First-principles data

Mo4Ti(0001) surface (#166), 13.6 Å thick film by optB86b-vdW => work function 4.14 eV
Co3Hf2Ge, (10-10) film, slab thickness of about 9 Å, indexed in the ordered cell, Co atoms nearest the surface replaced with Ni by DFT-r2SCAN => work function 4.15 eV
InCuRhZr, (110) film, approximately 9 Å thick by DFT-HSE06 => work function 3.97 eV
Ag2BaGe2, (100) film, ca. 9 Å thick, outermost silver exchanged for cadmium by DFT-r2SCAN => work function 3.55 eV
SnAuCu(110) surface (#216), 8.6 Å thick film by DFT-PBEsol (remark: doubtful) => work function 4.59 eV
Sn2VS2Se4 (#8), sheet, 1-layer by rVV10 (remark: doubtful) => work function 5.69 eV
ZrSe5 (#63), sheet, 2-layer slab by DFT (LDA) (remark: doubtful) => work function 5.29 eV
Mo6WNb2(001) surface (#12), 9.8 Å thick film by WC => work function 3.36 eV
ZnTaTi2(110) surface (#123), 4.5 Å thick film by AM05 => work function 3.75 eV
La2AgSi, (010) film, about 9 Å thick (on the ordered crystal's own axes), with Cu for the outermost Ag by DFT-r2SCAN => work function 2.73 eV
MoW, (111) film, ca. 7 Å thick, outermost tungsten exchanged for niobium by HISS => work function 3.47 eV
PtCaGe(100) surface (#44), 6.5 Å thick film by DFT-r2SCAN => work function 3.66 eV
brucite-type H2CoO2, sheet, 4-layer slab by rev-vdW-DF2 => work function 2.25 eV
CrMo2(0001) surface (#164), 13.2 Å thick film by DFT (LDA) => work function 4.17 eV
AuIrTi(100) surface (#12), 4.4 Å thick film by DFT-PBEsol => work function 4.62 eV
Ag4PdCa5(101) surface (#123), 7.1 Å thick film by DFT-PBEsol => work function 3.30 eV